First-principles data

The (11-20) facet of rhombohedral perovskite AlLaO₃ (thickness t = 10.7 Å) was studied in r2SCAN meta-GGA, where its E_vac − E_VBM equals 6.4 eV.

In experiments on the (110) surface of CdTe (F-43m), the ionisation energy is 5.79 eV (single crystal, (110) face, 1x1 surface). Within revPBE+D3, the (110) facet of sphalerite-type CdTe (thickness t = 11.5 Å) is found to have an E_vac − E_VBM of 5.1 eV.

The neutral point defect Ti_Sn (site 1 of 2) in Sn₃TiO₈ (C222, No. 21) (supercell of 36 atoms) was studied in DFT-LDA, where its calculated widest DOS gap near the Fermi level E_F equals 2.148 eV and its calculated ε(lowest unoccupied) − ε(highest occupied) equals 2.148 eV.

The (110) facet of AlCoRhTi (P4mm, No. 99) (thickness t = 6.4 Å) was studied in DFT (PBE), where its γ_surf equals 1.7 J/m^2.

The point defect Cl_S (site 1 of 2) in SnSTe (P3m1, No. 156) (1 out of 8) was studied in PBE+D3(BJ), where its density of electronic states g(E) within roughly 0.4 eV on either side of the Fermi level equals 0.483 states/eV per atom.

Within vdW-DF-cx, the (111) facet of Ga₃Li (Pm-3m, No. 221) (thickness t = 7.0 Å) is found to have a calculated energy gap of 0.0 eV.

Within r2SCAN+SOC, the point defect Zr_Na in Th₃Na (Pm-3m, No. 221) (1 out of 8) (remark: doubtful: it includes the strain energy of another functional's geometry) is found to have a substitution energy E_sub of -1.4 eV.

Within DFT-LDA, the (11-20) facet of AlGa₂InSb₄ (P3m1, No. 156) (thickness t = 11.0 Å) (remark: doubtful: it includes the strain energy of another functional's geometry) is found to have a γ_surf of 0.5 J/m^2.